Within LDA (VWN), tetragonal Ti$_{2}$W$_{2}$CoCu$_{3}$ (space group I4mm) is found to have a calculated band-gap energy of 0.0 eV.
tetragonal Sn$_{3}$CdO$_{4}$ (space group P4mm) (in the unit cell of Sn$_{3}$ZnO$_{4}$) was studied in rVV10, where its calculated band-gap energy equals 0.3 eV.
A sheet of ordered InTe$_{0.5}$Se$_{0.5}$ was studied in PW91, where its calculated band-gap energy equals 1.1 eV.
orthorhombic LiBiI$_{4}$ (space group Imma) ((001) biaxial strain, ε = -0.5%) was studied in PBE+D3(BJ), where its calculated band-gap energy equals 1.7 eV.